When GeSi$_3$ (Cm) is calculated with GGA-PBEsol, the lattice parameter a is 20.16 angstrom, the lattice parameter b is 3.880 angstrom and the c-axis lattice parameter is 6.720 angstrom. When the (110) facet of Sn$_3$Si (I$\bar{4}$2d) (5.6 Å thick) is calculated with GGA-PBEsol, the DOS within ~0.2 eV of E$_F$ is 0.505 states/eV per atom. When C$_{\mathrm{Si}}^{0}$ (site 3 of 4) in SnSi$_4$C$_5$ (R3m) (40-atom simulation cell, with respect to the elemental phases) is calculated with GGA-PBEsol, the formation enthalpy is 4.45 eV. We ran PBE+D3(BJ) on a two-dimensional structure of tetradymite-type Sb$_2$SeTe$_2$ (3L) and found that its cleavage energy E$_{cl}$ is 0.49 J/m². When a two-dimensional structure of ZnPS$_3$ (C2/m) (1-layer slab) is calculated with PBEsol+D3, the computed VBM–CBM gap is 2.23 eV. When bulk ZnPS3 (C2/m) is measured, the optical gap is 3.4 eV. We ran LDA on a two-dimensional structure of WNbS$_3$Se (Cm) (1-layer slab) (remark: doubtful: it includes the strain energy of another functional's geometry) and found that its E$_f$ is -1.02 eV/atom. We ran MACE-MPA-0 (machine-learned potential) on a neutral W monovacancy in WNbTe4 (P-6m2, no. 187) (24-atom supercell, referenced to the pure elements) (remark: doubtful: it includes the strain energy of another functional's geometry) and found that its formation enthalpy is 1.24 eV. We ran LDA on Mn substituting for Fe in AgFeO2 (R-3m) (25% Mn) and found that its DOS within ~0.4 eV of E$_F$ is 0.568 states/eV per atom, its spin polarisation in the vicinity of the Fermi level is -73.60 %, its total magnetization of the cell is 5.439 μB and its largest single-site spin moment (m$_{max}$) is 2.279 μB. We ran LDA on a two-dimensional structure of Ge$_2$TeSe (Pmc2$_1$) (4L) (remark: doubtful: the gap is so narrow that the bands may be inverted) and found that its directional harmonic mean hole mass ⟨1/m$_h$*⟩⁻¹ is 0.274 m_0. When the (001) facet of ZrHfO$_4$ (P2$_1$/c) (8.0 Å thick) is calculated with GGA-PBEsol, the EA is 3.02 eV. When the (0001) facet of β-Si$_3$N$_4$ (P6$_3$/m) (5.9 Å thick) is calculated with revPBE (remark: doubtful: it includes the strain energy of another functional's geometry), the surface energy is 2.41 J/m². When Si3N4 (phase not stated) is measured, the mean surface energy is 1.8 J/m² (powder, clean, not oxidised). When Pb$_{\mathrm{Al}}$ in AlCuTi$_2$ (P4/mmm) (dopant: Pb, 25%) is calculated with GGA-PBEsol, the lattice parameter a is 2.818 angstrom, the c-axis lattice parameter is 15.36 angstrom, the average distance from the dopant site to its 12 nearest neighbors is 2.911 angstrom and the volumetric strain based on volume per atom is 3.424 %. We ran WC on Sn$_2$Fe (I4/mcm) (remark: not the ground state) and found that its total magnetic moment per atom is 0.48 μ_B/atom. When the (100) surface of Na2PdAs2 (Cmcm) (12.0 Å film) is calculated with HSE06@PBE, the computed VBM–CBM gap is 1.08 eV. When Ni3Sn3Bi (Cm) is calculated with r²SCAN+rVV10, the DOS within ~0.2 eV of E$_F$ is 0.425 states/eV per atom. When the (11$\bar{2}$0) facet of PtPdTe$_2$ (R3m) (8.0 Å thick) is calculated with PET-OMAD-S (machine-learned potential), the surface energy is 0.76 J/m². We ran GGA-PBE on N substituting for S (site 3 of 3) in Sn2S3Se (Imm2) (1 in 12) and found that its ΔE$_{sub}$ is 2.71 eV. We ran LDA on the (11$\bar{2}$0) facet of Na$_3$I$_2$Br (P$\bar{6}$m2) (8.6 Å thick) (remark: doubtful: it includes the strain energy of another functional's geometry) and found that its surface energy is 0.23 J/m². When Zr$_6$Hf$_2$C$_3$N$_5$ (C2) is calculated with PBE+rVV10L (remark: doubtful: it includes the strain energy of another functional's geometry), the E$_f$ is -1.58 eV/atom. We ran SevenNet-l3i5 (machine-learned potential) on V$_{\mathrm{O}}^{0}$ (next to 1 Al and 2 Nb) in NbAlO$_4$ (Cmmm) (biaxially strained by +2% in the (001) plane (tetragonal {001}), cell of 24 atoms, relative to the elemental phases) and found that its formation enthalpy is 4.32 eV. When V$_{\mathrm{Ni}}^{0}$ in Ni$_3$CoSi$_8$ (Pm$\bar{3}$m) (24-atom supercell) is calculated with GGA-PBE, the mean radial displacement of the defect's first coordination shell (positive outward) is -0.083 angstrom and the greatest distance moved by any host atom is 0.084 angstrom. We ran PBE+SOC on a sheet of WSSe (P3m1) (2 layers) and found that its EA is 3.41 eV. When a (11$\bar{2}$0)-oriented slab of LuLaO$_3$ (~8 Å thick, indexed on the ordered crystal's axes) is calculated with RPBE, the computed VBM–CBM gap is 2.61 eV. We ran GGA-PBEsol on a two-dimensional structure of GaIn$_2$S$_3$ (remark: doubtful) and found that its ionization energy is 6.22 eV. When W4Se5Te3 (P3m1) is calculated with vdW-DF-cx, the computed max. energy gap near E$_F$ is 0.567 eV and the computed HOMO-LUMO gap is 0.567 eV. We ran SCAN on Y$_{\mathrm{Al}}^{0}$ (14-fold site) in Al$_8$Cu$_4$Y (Immm) (26-atom simulation cell, with respect to the elemental phases) (remark: doubtful: it includes the strain energy of another functional's geometry) and found that its formation enthalpy is 1.15 eV. When Ni2AlBi (Pmn21) is calculated with optB88-vdW, the atomic volume is 16.5 Å³/atom. When Sn$_2$SSe$_3$ (Pm) is calculated with PBE0@PBE, the computed lowest direct band-gap energy E$_{dir}$ is 1.993 eV. We ran r²SCAN on KCsCl$_2$ (Cmcm) and found that its atomic volume is 35.8 Å³/atom. When the (11$\bar{2}$0) facet of TiS (P$\bar{6}$m2) (8.2 Å thick) is calculated with GGA-PBE, the DOS within ~0.2 eV of E$_F$ is 0.904 states/eV per atom. We ran PET-OMat-S (machine-learned potential) on NiPtCu$_4$Fe$_2$ (Amm2) and found that its Voigt–Reuss–Hill shear modulus is 54.66 GPa, its Young's modulus (Voigt–Reuss–Hill average) is 147.1 GPa, its frequency of the highest optical mode at Γ in the computed cell is 250.2 cm^-1, its energy relative to the composition-weighted average of Fe$_6$PtNi and Cu$_6$PtNi in their P$\bar{6}$m2 forms is 42.48 meV atom⁻¹, its isotropic Poisson ratio (VRH) is 0.345 and its polycrystalline longitudinal sound velocity is 4.721 km s⁻¹. When CrNb$_4$N$_5$ (I4/mmm) is calculated with GGA-PBEsol (remark: not the ground state; doubtful), the total magnetic moment per atom is 0.26 μ_B/atom.